First-principles data

At the HSE06@PBE level, a 2D sheet of ordered AlTe0.5Se0.5 (two layers, turned 180°, Se over Te) (remark: doubtful) shows an EA of 3.40 eV.